r²SCAN+rVV10 predicts that Sr$_{3}$RaBr$_{8}$ (space group I4/mmm) has an electric field gradient V$_{zz}$ at Ra of 0.013 ×10²¹ V/m², a Ra quadrupolar asymmetry parameter η$_{Q}$ of 0.00, an electric field gradient V$_{zz}$ at Br of -3.11 ×10²¹ V/m², a Br quadrupolar asymmetry parameter η$_{Q}$ of 0.17, a modulus of the bromine nuclear quadrupole coupling e²Qq/h of 23.2 MHz and a highest nuclear quadrupole resonance frequency of bromine of 11.7 MHz.
r2SCAN meta-GGA predicts that Al$_{3}$CuHf$_{3}$Ge$_{2}$ (space group P-62m) has an electric field gradient V$_{zz}$ at Hf of 4.55 ×10²¹ V/m², a Hf quadrupolar asymmetry parameter η$_{Q}$ of 0.19, a modulus of the hafnium nuclear quadrupole coupling e²Qq/h of 371 MHz, a highest nuclear quadrupole resonance frequency of hafnium of 79.1 MHz, an electric field gradient V$_{zz}$ at Cu of -2.02 ×10²¹ V/m² and a Cu quadrupolar asymmetry parameter η$_{Q}$ of 0.00.
r2SCAN meta-GGA gives Pt$_{4}$Ca$_{2}$Si$_{3}$Sb (space group P-4m2) an electric field gradient V$_{zz}$ at Ca of 1.23 ×10²¹ V/m², a Ca quadrupolar asymmetry parameter η$_{Q}$ of 0.31, a modulus of the calcium nuclear quadrupole coupling e²Qq/h of 1.22 MHz, a highest nuclear quadrupole resonance frequency of calcium of 0.258 MHz, an electric field gradient V$_{zz}$ at Sb of -17.7 ×10²¹ V/m² and a Sb quadrupolar asymmetry parameter η$_{Q}$ of 0.00.
r²SCAN+rVV10 predicts that Cs$_{2}$Se$_{2}$ (space group Pbam) has an electric field gradient V$_{zz}$ at Cs of 5.43 ×10²¹ V/m², a Cs quadrupolar asymmetry parameter η$_{Q}$ of 0.09, a modulus of the cesium nuclear quadrupole coupling e²Qq/h of 0.451 MHz, a highest nuclear quadrupole resonance frequency of cesium of 0.097 MHz, an electric field gradient V$_{zz}$ at Se of 61.4 ×10²¹ V/m² and a Se quadrupolar asymmetry parameter η$_{Q}$ of 0.05.
r²SCAN+U predicts that CrPO4·H2O (space group C2/c) has an electric field gradient V$_{zz}$ at Cr of 8.04 ×10²¹ V/m², a Cr quadrupolar asymmetry parameter η$_{Q}$ of 0.43, a modulus of the chromium nuclear quadrupole coupling e²Qq/h of 29.2 MHz, a highest nuclear quadrupole resonance frequency of chromium of 15.0 MHz, an electric field gradient V$_{zz}$ at H of 2.01 ×10²¹ V/m² and a H quadrupolar asymmetry parameter η$_{Q}$ of 0.07.
r2SCAN meta-GGA predicts that ScLa$_{2}$Ca (space group R-3m) has an electric field gradient V$_{zz}$ at Ca of -2.23 ×10²¹ V/m², a Ca quadrupolar asymmetry parameter η$_{Q}$ of 0.00, a modulus of the calcium nuclear quadrupole coupling e²Qq/h of 2.20 MHz, a highest nuclear quadrupole resonance frequency of calcium of 0.471 MHz, an electric field gradient V$_{zz}$ at La of -7.27 ×10²¹ V/m² and a La quadrupolar asymmetry parameter η$_{Q}$ of 0.00.
r2SCAN meta-GGA gives Rh$_{2}$SrP$_{2}$ (space group P3$_{2}$21) an electric field gradient V$_{zz}$ at Sr of -3.58 ×10²¹ V/m², a Sr quadrupolar asymmetry parameter η$_{Q}$ of 0.93, a modulus of the strontium nuclear quadrupole coupling e²Qq/h of 26.4 MHz, a highest nuclear quadrupole resonance frequency of strontium of 4.08 MHz, an electric field gradient V$_{zz}$ at P of -2.26 ×10²¹ V/m² and a P quadrupolar asymmetry parameter η$_{Q}$ of 0.45.
r2SCAN meta-GGA gives SnIn$_{3}$Cu (space group C2/m) an electric field gradient V$_{zz}$ at Cu of -2.40 ×10²¹ V/m², a Cu quadrupolar asymmetry parameter η$_{Q}$ of 0.57, a modulus of the copper nuclear quadrupole coupling e²Qq/h of 12.7 MHz, a highest nuclear quadrupole resonance frequency of copper of 6.71 MHz, an electric field gradient V$_{zz}$ at Sn of -5.25 ×10²¹ V/m² and a Sn quadrupolar asymmetry parameter η$_{Q}$ of 0.04.
r2SCAN meta-GGA predicts that A15 Ta$_{3}$Sb has an electric field gradient V$_{zz}$ at Ta of -10.5 ×10²¹ V/m², a Ta quadrupolar asymmetry parameter η$_{Q}$ of 0.00, a modulus of the tantalum nuclear quadrupole coupling e²Qq/h of 802 MHz, a highest nuclear quadrupole resonance frequency of tantalum of 172 MHz and an electric field gradient V$_{zz}$ at Sb of 0.00 ×10²¹ V/m².
r²SCAN+rVV10 gives C$_{12}$H$_{32}$CaO$_{19}$ (space group C2) an electric field gradient V$_{zz}$ at Ca of -2.08 ×10²¹ V/m², a Ca quadrupolar asymmetry parameter η$_{Q}$ of 0.98, a modulus of the calcium nuclear quadrupole coupling e²Qq/h of 2.05 MHz and a highest nuclear quadrupole resonance frequency of calcium of 0.395 MHz.
r2SCAN meta-GGA predicts that Al$_{3}$PtBa (space group I4mm) has an electric field gradient V$_{zz}$ at Ba of 7.11 ×10²¹ V/m², a Ba quadrupolar asymmetry parameter η$_{Q}$ of 0.00, a modulus of the barium nuclear quadrupole coupling e²Qq/h of 40.6 MHz and a highest nuclear quadrupole resonance frequency of barium of 20.3 MHz.
r2SCAN meta-GGA gives SrPd4SnAs2 (space group P4/mmm) an electric field gradient V$_{zz}$ at Sr of -2.07 ×10²¹ V/m², a Sr quadrupolar asymmetry parameter η$_{Q}$ of 0.00, a modulus of the strontium nuclear quadrupole coupling e²Qq/h of 15.3 MHz, a highest nuclear quadrupole resonance frequency of strontium of 2.54 MHz, an electric field gradient V$_{zz}$ at Sn of 2.58 ×10²¹ V/m² and a Sn quadrupolar asymmetry parameter η$_{Q}$ of 0.00.